1. single O vacancy near where Al2O3 meets the As-terminated (001) face of In0.5Ga0.5As, 1.3 Å into the amorphous Al2O3 from interface 2, the lower As-terminated (001) face of In0.5Ga0.5As against Al2O3, at a site bonded to 3 Al: HISS (remark: one site in one model; one charge is only metastable; includes a wider rearrangement of the stack; not converged with the cell's size; the same calculation in HSE06 missed its lab check) (+1/0) charge transition level above the VBM of In0.5Ga0.5As -0.27 eV